AM05 predicts that ZrV3Ru4 (P4/mmm, #123) has a density of states within about 0.2 eV of the Fermi level of 1.190 states/eV per atom, a spin polarisation near the Fermi level of 29.04 % and a largest spin moment on one atom of 1.012 μB.
r2SCAN gives Ti5VAu2 (P-4m2, #115) a density of states within about 0.2 eV of the Fermi level of 0.765 states/eV per atom.
r2SCAN+rVV10 predicts that LaPtSi (I41md, #109) has a density of states within about 0.2 eV of the Fermi level of 0.604 states/eV per atom.
MS2 predicts that InAl2BSb4 (P3m1, #156) has a density of states within about 0.2 eV of the Fermi level of 0.069 states/eV per atom.
r2SCAN+SOC predicts that HfPt2Ag (P4/mmm, #123) has a density of states within about 0.2 eV of the Fermi level of 0.246 states/eV per atom and a mean Fermi velocity of 7.719 10⁵ m/s.
r2SCAN predicts that ZrAl3-type Pd3In (I4/mmm) (+2% biaxial strain in the (100) plane, other dimensions held) (remark: doubtful: the average over energy may be far from the value at the Fermi level itself, and can even change the other way) has a density of states within about 0.2 eV of the Fermi level of 0.317 states/eV per atom.
rev-vdW-DF2 gives MgPt2In (P4/mmm, #123) a density of states within about 0.2 eV of the Fermi level of 0.255 states/eV per atom and a mean Fermi velocity of 9.921 10⁵ m/s.
vdW-DF2 gives SrZrAu2 (P4/mmm, #123) (on the lattice of SrZrPt2) a density of states within about 0.2 eV of the Fermi level of 1.044 states/eV per atom and a mean Fermi velocity of 3.013 10⁵ m/s.
r2SCAN gives Pb2HgSnS4 (Pmm2) a density of states within about 0.2 eV of the Fermi level of 0.106 states/eV per atom.
HSE06 predicts that CaLaNi2Si4 (Amm2, #38) (+3% biaxial strain in the (100) plane) has a density of states within about 0.2 eV of the Fermi level of 0.322 states/eV per atom, an energy relative to the unstrained cell of 18.63 meV/atom and a mean in-plane stress, positive in tension of 5.282 GPa.
vdW-DF2 gives YPdP (P63/mmc, #194) a density of states within about 0.2 eV of the Fermi level of 0.373 states/eV per atom.
LDA gives L12 VPt3 a density of states within about 0.2 eV of the Fermi level of 1.067 states/eV per atom, a mean Fermi velocity of 2.508 10⁵ m/s, a spin polarisation near the Fermi level of 73.31 % and a largest spin moment on one atom of 1.276 μB. In experiments on VPt3 (phase not stated), the ordered moment is 1 μB (for V, 1.7 K, atomically ordered).